DFT results

r²SCAN gives Mo1 P2 Ru3 (space group #26) an electrons per atom (filled shells, Mo 4d) of 5.3, a band centre from the Fermi level (filled shells, Mo 4d) of -2.86 eV, an electrons per atom (filled shells, Ru 4d) of 7.2, a band centre from the Fermi level (filled shells, Ru 4d) of -3.13 eV, an electrons per atom (filled shells, P 3p) of 3.3 and a band centre from the Fermi level (filled shells, P 3p) of -5.72 eV.

r²SCAN+U predicts that Bi1 O6 Pu1 Rb2 (space group #225) has an electrons per atom (filled shells, Pu 6d) of 1.7, a band centre from the valence band top (filled shells, Pu 6d) of -3.45 eV, an electrons per atom (filled shells, Pu 5f) of 4.7, a band centre from the valence band top (filled shells, Pu 5f) of -2.35 eV, an electrons per atom (filled shells, O 2p) of 4.7 and a band centre from the valence band top (filled shells, O 2p) of -2.36 eV.

r²SCAN+rVV10 predicts that C14H18N2O (space group P-1) has an electrons per atom (filled shells, C 2p) of 2.9, a band centre from the valence band top (filled shells, C 2p) of -4.99 eV, an electrons per atom (filled shells, H 1s) of 0.7, a band centre from the valence band top (filled shells, H 1s) of -5.61 eV, an electrons per atom (filled shells, O 2p) of 4.7 and a band centre from the valence band top (filled shells, O 2p) of -3.50 eV.

r²SCAN+rVV10 predicts that In1 La1 Se3 Zn1 (space group #62) has an electrons per atom (filled shells, La 5d) of 1.8, an electrons per atom (filled shells, La 4f) of 0.2, a band centre from the valence band top (filled shells, La 4f) of -1.78 eV, an electrons per atom (filled shells, Zn 3d) of 10, a band centre from the valence band top (filled shells, Zn 3d) of -7.17 eV and an electrons per atom (filled shells, In 5s) of 1.9.

r²SCAN predicts that Al2 Rh1 V2 (space group #139) has an electrons per atom (filled shells, V 3d) of 4.0, a band centre from the Fermi level (filled shells, V 3d) of -1.47 eV, an electrons per atom (filled shells, Rh 4d) of 8.5, a band centre from the Fermi level (filled shells, Rh 4d) of -3.18 eV, an electrons per atom (filled shells, Al 3p) of 2.2 and a band centre from the Fermi level (filled shells, Al 3p) of -3.62 eV.

r²SCAN+U predicts that F4 In1 V1 (space group #15) has an electrons per atom (filled shells, In 5s) of 1.7, a band centre from the valence band top (filled shells, In 5s) of -2.03 eV, an electrons per atom (filled shells, In 5p) of 0.6, a band centre from the valence band top (filled shells, In 5p) of -4.33 eV, an electrons per atom (filled shells, V 3d) of 2.9 and a band centre from the valence band top (filled shells, V 3d) of -3.05 eV.

r²SCAN+rVV10 predicts that C8H14O12Sr2 (space group #14) has an electrons per atom (filled shells, H 1s) of 0.5, a band centre from the valence band top (filled shells, H 1s) of -5.48 eV, an electrons per atom (filled shells, C 2p) of 2.4, a band centre from the valence band top (filled shells, C 2p) of -4.78 eV, an electrons per atom (filled shells, O 2p) of 4.9 and a band centre from the valence band top (filled shells, O 2p) of -2.89 eV.

r²SCAN+U gives ordered CuGa0.5Al0.5O5As (space group #4) an electrons per atom (filled shells, O 2p) of 5.0 and a band centre from the valence band top (filled shells, O 2p) of -2.54 eV.

r²SCAN predicts that Ca2 O6 Pt1 Y1 (space group #14) has an electrons per atom (filled shells, Y 4d) of 1.3, a band centre from the Fermi level (filled shells, Y 4d) of -3.11 eV, an electrons per atom (filled shells, Pt 5d) of 7.3, a band centre from the Fermi level (filled shells, Pt 5d) of -4.37 eV, an electrons per atom (filled shells, O 2p) of 5.0 and a band centre from the Fermi level (filled shells, O 2p) of -2.64 eV.

r²SCAN+rVV10 predicts that C14H13BrN2PdS (space group #2) has an electrons per atom (filled shells, C 2p) of 2.9, a band centre from the valence band top (filled shells, C 2p) of -4.89 eV, an electrons per atom (filled shells, S 3p) of 3.8, a band centre from the valence band top (filled shells, S 3p) of -3.68 eV, an electrons per atom (filled shells, Br 4p) of 5.5 and a band centre from the valence band top (filled shells, Br 4p) of -1.47 eV.

r²SCAN predicts that ordered Hf0.75Ti0.25Sb0.5P0.5 (space group #156) has an electrons per atom (filled shells, Sb 5p) of 3.6, a band centre from the Fermi level (filled shells, Sb 5p) of -3.12 eV, an electrons per atom (filled shells, P 3p) of 3.8 and a band centre from the Fermi level (filled shells, P 3p) of -4.39 eV.

r²SCAN predicts that Cr5Mn4 (space group I4/mmm) has an electrons per atom (filled shells, Cr 3d) of 5.1, a band centre from the Fermi level (filled shells, Cr 3d) of -2.55 eV, an electrons per atom (filled shells, Mn 3d) of 5.6 and a band centre from the Fermi level (filled shells, Mn 3d) of -3.47 eV.

r²SCAN predicts that Ba2 Ir4 Sn5 (space group #63) has an electrons per atom (filled shells, Sn 5p) of 2.9 and a band centre from the valence band top (filled shells, Sn 5p) of -3.31 eV.

r²SCAN+rVV10 gives Ac1 Ce2 K3 Se6 (space group #12) an electrons per atom (filled shells, K 3p) of 6.0, a band centre from the valence band top (filled shells, K 3p) of -14.25 eV, an electrons per atom (filled shells, Ce 5d) of 1.7, an electrons per atom (filled shells, Ce 4f) of 1.2, a band centre from the valence band top (filled shells, Ce 4f) of -0.21 eV and an electrons per atom (filled shells, Ac 6d) of 1.8.

r²SCAN+U predicts that Ca2 K2 Np1 O6 (space group #12) has an electrons per atom (filled shells, K 3p) of 6.0, a band centre from the valence band top (filled shells, K 3p) of -12.29 eV, an electrons per atom (filled shells, Np 6d) of 1.7, a band centre from the valence band top (filled shells, Np 6d) of -2.73 eV, an electrons per atom (filled shells, Np 5f) of 3.5 and a band centre from the valence band top (filled shells, Np 5f) of -1.08 eV.

r²SCAN gives HfNi14Ga (space group P4/mmm) an electrons per atom (filled shells, Hf 5d) of 3.3, a band centre from the Fermi level (filled shells, Hf 5d) of -3.40 eV, an electrons per atom (filled shells, Ni 3d) of 8.8, a band centre from the Fermi level (filled shells, Ni 3d) of -2.20 eV, an electrons per atom (filled shells, Ga 4s) of 1.3 and a band centre from the Fermi level (filled shells, Ga 4s) of -7.83 eV.

r²SCAN+rVV10 predicts that Fr1 I8 In3 (space group #164) has an electrons per atom (filled shells, In 5s) of 1.3, a band centre from the valence band top (filled shells, In 5s) of -4.27 eV, an electrons per atom (filled shells, In 5p) of 1.4, an electrons per atom (filled shells, I 5p) of 5.3 and a band centre from the valence band top (filled shells, I 5p) of -1.39 eV.

r²SCAN+U predicts that Tl2MoCl2F4 (space group C2/m) has an electrons per atom (filled shells, Cl 3p) of 5.4, a band centre from the valence band top (filled shells, Cl 3p) of -2.34 eV, an electrons per atom (filled shells, F 2p) of 5.5 and a band centre from the valence band top (filled shells, F 2p) of -4.14 eV.

r²SCAN+rVV10 gives Ca6RhPt (space group Amm2) an electrons per atom (filled shells, Rh 4d) of 9.1, a band centre from the Fermi level (filled shells, Rh 4d) of -1.80 eV, an electrons per atom (filled shells, Pt 5d) of 9.5 and a band centre from the Fermi level (filled shells, Pt 5d) of -3.10 eV.

r²SCAN predicts that Y2Ni16Al (space group R3m) has an electrons per atom (filled shells, Y 4d) of 2.2, a band centre from the Fermi level (filled shells, Y 4d) of -2.86 eV, an electrons per atom (filled shells, Ni 3d) of 8.8, a band centre from the Fermi level (filled shells, Ni 3d) of -2.08 eV, an electrons per atom (filled shells, Al 3p) of 2.5 and a band centre from the Fermi level (filled shells, Al 3p) of -4.48 eV.

r²SCAN predicts that In3 Sn2 Sr2 (space group #12) has an electrons per atom (filled shells, Sn 5p) of 3.2 and a band centre from the Fermi level (filled shells, Sn 5p) of -2.20 eV.

r²SCAN predicts that Au2 Mg1 Pd3 (space group #189) has an electrons per atom (filled shells, Pd 4d) of 9.5, a band centre from the Fermi level (filled shells, Pd 4d) of -2.36 eV, an electrons per atom (filled shells, Au 5d) of 9.8 and a band centre from the Fermi level (filled shells, Au 5d) of -4.53 eV.

r²SCAN gives Mg1 Pd1 Sr1 (space group #62) an electrons per atom (filled shells, Pd 4d) of 9.7 and a band centre from the Fermi level (filled shells, Pd 4d) of -2.93 eV.

r²SCAN predicts that Fe3 Mo6 N2 Ni1 (space group #4) has an electrons per atom (filled shells, N 2p) of 4.0 and a band centre from the Fermi level (filled shells, N 2p) of -6.59 eV.

r²SCAN gives Ca4 Ce3 N8 Np1 (space group #166) an electrons per atom (filled shells, Np 5f) of 3.8, a band centre from the valence band top (filled shells, Np 5f) of -0.72 eV, an electrons per atom (filled shells, N 2p) of 4.2 and a band centre from the valence band top (filled shells, N 2p) of -2.16 eV.

r²SCAN+rVV10 gives Au1 Bi4 Ni1 (space group #15) an electrons per atom (filled shells, Ni 3d) of 8.9, a band centre from the Fermi level (filled shells, Ni 3d) of -2.06 eV, an electrons per atom (filled shells, Au 5d) of 9.7, a band centre from the Fermi level (filled shells, Au 5d) of -4.68 eV, an electrons per atom (filled shells, Bi 6s) of 1.9 and a band centre from the Fermi level (filled shells, Bi 6s) of -11.07 eV.

r²SCAN+U+rVV10 gives TiH2I3 (space group P63/mmc) an electrons per atom (filled shells, Ti 3d) of 2.6, a band centre from the valence band top (filled shells, Ti 3d) of -1.90 eV, an electrons per atom (filled shells, H 1s) of 1.0, a band centre from the valence band top (filled shells, H 1s) of -4.95 eV, an electrons per atom (filled shells, I 5p) of 5.3 and a band centre from the valence band top (filled shells, I 5p) of -2.07 eV.

r²SCAN predicts that Bi3 F1 O4 (space group #13) has an electrons per atom (filled shells, F 2p) of 5.7 and a band centre from the valence band top (filled shells, F 2p) of -3.65 eV.

r²SCAN predicts that Co2 Ga4 Ru1 (space group #139) has an electrons per atom (filled shells, Co 3d) of 8.0, a band centre from the Fermi level (filled shells, Co 3d) of -1.61 eV, an electrons per atom (filled shells, Ru 4d) of 7.5, a band centre from the Fermi level (filled shells, Ru 4d) of -2.95 eV, an electrons per atom (filled shells, Ga 4s) of 1.0 and a band centre from the Fermi level (filled shells, Ga 4s) of -7.50 eV.

r²SCAN predicts that As1 Hf4 Ni1 (space group #97) has an electrons per atom (filled shells, Hf 5d) of 3.1, a band centre from the Fermi level (filled shells, Hf 5d) of -1.82 eV, an electrons per atom (filled shells, Ni 3d) of 8.8, a band centre from the Fermi level (filled shells, Ni 3d) of -2.22 eV, an electrons per atom (filled shells, As 4s) of 1.4 and a band centre from the Fermi level (filled shells, As 4s) of -12.34 eV.

r²SCAN gives Ni1 Sb2 Sc1 (space group #129) an electrons per atom (filled shells, Sb 5p) of 3.6 and a band centre from the Fermi level (filled shells, Sb 5p) of -3.63 eV.

r²SCAN+rVV10 predicts that Ac1 I6 In2 Tl1 (space group #146) has an electrons per atom (filled shells, Ac 6d) of 1.8, an electrons per atom (filled shells, Ac 5f) of 0.4, a band centre from the valence band top (filled shells, Ac 5f) of -1.88 eV, an electrons per atom (filled shells, I 5p) of 5.2 and a band centre from the valence band top (filled shells, I 5p) of -2.09 eV.